Computed values

| compound | system | method | remark | result |
|---|---|---|---|---|
| clean Rh(111) | reaction SiMe3(NMe2) → SiMe3* + NMe2* (dissociative adsorption), 0.99 nm² surface cell | rev-vdW-DF2//r2SCAN+rVV10 | not checked against measurements; its electronic state is in doubt; r2SCAN+rVV10's magnetism here may be an artefact | adsorption energy prior to reaction, negative for binding -1.17 eV; energy of reaction, from isolated reactants to product -1.50 eV |
| adlayer of Me-amd on Ru/Si-terminated CsCl-type RuSi(110) | 0.97 nm² cell, Me-amd: N,N'-dimethylacetamidinate | optB88-vdW//rev-vdW-DF2 | not checked against measurements | E_f/adsorbate (mean) at 1.0 per nm², gas references CH4, NH3 and H2 3.04 eV; E_f/adsorbate (mean) at 2.1 per nm², gas references CH4, NH3 and H2 3.00 eV; E_f/adsorbate (mean) at 3.1 per nm², gas references CH4, NH3 and H2 3.00 eV; E_f/adsorbate (mean) at 4.1 per nm², gas references CH4, NH3 and H2 3.66 eV |